Calculated properties

crystal  space group  theory  formation energy referenced to the Amm2 phases of InGa₃Sb₃As and AlGa₃Sb₃As [meV/atom]
ordered Al₀.₁₂₅In₀.₁₂₅Ga₀.₇₅Sb₀.₇₅As₀.₂₅  #44  DFT-PBE  1.299